Simulation summary

CoO(OH) (Pmn21)
functional: r2SCAN, under hydrostatic pressure
hydrostatic bulk modulus: 228 GPa